First-principles data

Q: What does r2SCAN give for Ni2AgCuIn2 (P3m1) (-1% biaxial strain in the (11-20) plane)?
A: The min. optical phonon freq. at Γ (imag. as negative) is 76.19 cm-1.

Q: What does PBEsol give for Pb2Cd2Se3Te (Pm, #6)?
A: The min. optical phonon freq. at Γ (imag. as negative) is 15.98 cm-1.